First-principles data

Compound & Symmetry & Functional & Result \\
\hline
LaAu2As2 & Cmcm & r²SCAN & unscreened plasma energy of free electrons 4.31 eV; least unscreened plasma energy over polarisations 1.86 eV; lowest plasmon 13.01 eV; sunlight absorbed by an opaque piece 45 %; daylight through a 10 nm film 27 %; width of hyperbolic range 0.48 eV \\
Mg2RhAg & Fm-3m & r²SCAN & unscreened plasma energy of free electrons 6.69 eV; lowest plasmon 10.97 eV; plasmonic quality −ε1/ε2 at 633 nm 0.95; sunlight absorbed by an opaque piece 30 %; daylight through a 10 nm film 41 %; mean interband ε2 from 800 to 2500 nm 20 \\